Calculations on tetragonal Cu3CoSc4 (No. 123) with r2SCAN+rVV10 yield a density of states within about 0.2 eV of the Fermi energy of 0.638 states/eV per atom, a spin polarization ratio near the Fermi energy of 7.93 % and a maximum spin magnetic moment on a single atom of 1.301 μ_B.